Task: estimate the DFT (PBEsol) result for the Si vacancy on Ni/Si-terminated δ-Ni2Si(011) (ideal cut, lowest-energy termination) (remark: not checked against measurements; a lower form of the defect may exist; may depend on the cell's size; this ideal face wouldn't be stable in equilibrium).
Answer: effective formation energy for the stoichiometric composition of the bulk at 300 °C, relative to that bulk 0.22 eV

Task: estimate the DFT (PBEsol) result for the Mo surface vacancy of Si-terminated MoSi<sub>2</sub>(001) in the C11b structure (ideal cut, lowest-energy termination) (remark: not checked against measurements; this ideal face wouldn't be stable in equilibrium; may not be converged with the cell's size).
Answer: effective formation energy for the stoichiometric composition of the bulk at 300 °C, relative to that bulk 0.32 eV

Q: What does DFT (PBEsol) give for a missing niobium atom on the C40 NbSi<sub>2</sub>(11-20) surface terminated by both niobium and silicon (ideal cut, lowest-energy termination) (remark: not checked against measurements; this ideal face wouldn't be stable in equilibrium)?
A: The effective formation energy for the stoichiometric composition of the bulk at 300 °C, relative to that bulk is 0.38 eV.

Q: What does r2SCAN meta-GGA give for adsorbed atomic W on Si/W-terminated WSi<sub>2</sub>(103) (C11b phase) (ideal cut) (remark: not checked against measurements; its lowest form is W on Si's site plus Si adatom; this ideal face wouldn't be stable in equilibrium; may not be converged with the cell's size)?
A: The effective formation energy for the stoichiometric composition of the bulk at 300 °C, relative to that bulk is 1.81 eV.